crystal  space group  case  functional  result
orthorhombic Zr₃Cu₃GeSi₂  Fmmm  -  r²SCAN  cell volume per atom 15.8 Å³ per atom
Cs2TeF6  Fm-3m  -  r²SCAN  formation energy per atom -2.59 eV/atom
trigonal S  P3₂21  -  r2SCAN+rVV10  ionisation energy of a hydrogen-like donor 421.0 meV; effective donor Bohr radius a_D 3.2 angstrom; static relative permittivity ε_r screening a point charge 5.3
orthorhombic LaHfAsS₂  Pnma  -  r2SCAN+rVV10  formation energy per atom -1.86 eV/atom
monoclinic Ca₄La₂Ga₅Hf₂Si₄BO₂₈  C2  -  HSE  computed E_g 5.90 eV
tetragonal Bi₂O₂Te  I4/mmm  -  r2SCAN+rVV10  incompressibility 84 GPa
Sr3(BO3)2  R-3c  -  r2SCAN+U, scaled to measurement  photoluminescence (PL) emission energy of divalent manganese from r2SCAN with a Hubbard U correction 2.29 eV
BaIrTe3  Pnma  (103) surface  r²SCAN  electron work function 4.56 eV